{"formula": "wurtzite AlN", "sg": "P63mc", "xc": "r²SCAN", "formation enthalpy [eV per atom]": -1.63, "expt.": "formation enthalpy -318 kJ/mol, or -1.648 eV/atom (298.15 K)"}
{"formula": "RbDyGe₂I₈", "sg": "P-1", "xc": "r2SCAN+rVV10", "formation enthalpy [eV per atom]": -0.90}
{"formula": "TaMo₄Se₁₀", "sg": "P1", "xc": "r2SCAN+rVV10", "formation enthalpy [eV per atom]": -0.79}
{"formula": "Lu₀.₆₅Bi₀.₃₅VO₄", "sg": "I4₁/a", "case": "random mixed crystal", "xc": "r²SCAN", "formation enthalpy [eV per atom]": -2.83}
{"formula": "CdSeS (S fraction 0.114)", "sg": "F-43m", "case": "random mixed crystal", "xc": "r2SCAN+rVV10", "formation enthalpy [eV per atom]": -0.73}
{"formula": "Y₆MoO₁₂", "sg": "R-3", "xc": "r²SCAN", "formation enthalpy [eV per atom]": -3.56}
{"formula": "Mo(S₀.₇₄₂₅Te₀.₂₅₇₅)₂", "sg": "R3m", "case": "random mixed crystal", "xc": "r2SCAN+rVV10", "formation enthalpy [eV per atom]": -0.79}
{"formula": "Pb₀.₆₃₃Hg₀.₃₆₇Te", "sg": "Fm-3m", "case": "random mixed crystal", "xc": "r2SCAN+rVV10", "formation enthalpy [eV per atom]": -0.31}